* YbOs2Al10 in Cmcm: DFT-r2SCAN mean Bader basin volume (Yb) 15.8 Å³, mean Bader basin volume (Os) 42.6 Å³, mean Bader basin volume (Al) 10.9 Å³
* Heusler GeLiNi2 in Fm-3m, No. 225: DFT-r2SCAN (remark: metallic, and in good metals electrons carry most of the heat) electronic thermal conductivity by Wiedemann Franz at 300 K 77 W/(m K), bulk over shear modulus 3.31, longitudinal sound speed 5.30 km/s, transverse sound speed 2.46 km/s, mean sound speed 2.77 km/s, Debye temperature 370 K, minimum lattice thermal conductivity 1.1 W/(m K)
* Fe2NTa4 in Fd-3m, No. 227: DFT-r2SCAN elastic constant (C11) 433 GPa, elastic constant (C12) 145 GPa, elastic constant (C44) 127 GPa
* Cu12Ni5Sr2 in R-3m, No. 166: DFT-r2SCAN mean Bader basin volume (Sr) 16.7 Å³, mean Bader basin volume (Ni) 12.4 Å³, mean Bader basin volume (Cu) 13.6 Å³
* PdPtCuGe in F-43m: DFT-r2SCAN states at the Fermi level per eV per atom of its element (Pd 4d) 0.34, states at the Fermi level per eV per atom of its element (Pt 5d) 0.40, states at the Fermi level per eV per atom of its element (Cu 3d) 0.14, states at the Fermi level per eV per atom of its element (Ge 4s) 0.16, states at the Fermi level per eV per atom of its element (Ge 4p) 0.45
* GaMgY4Zn2 in R-3m, No. 166: DFT-r2SCAN resistivity times mean free path along worst axis 21.3 ×10⁻¹⁶ Ω m²
* ordered Ba0.375Sr0.625 in Cmmm, No. 65: DFT-r2SCAN (remark: metallic, and in good metals electrons carry most of the heat) bulk over shear modulus 2.20, longitudinal sound speed 2.41 km/s, transverse sound speed 1.28 km/s, mean sound speed 1.43 km/s, Debye temperature 108 K, minimum lattice thermal conductivity 0.18 W/(m K)
* FeO6SbTi in P-31c, No. 163: r2SCAN+U hole mass (in the ab plane) 4.4 m_e, hole mass (along c) 1.1 m_e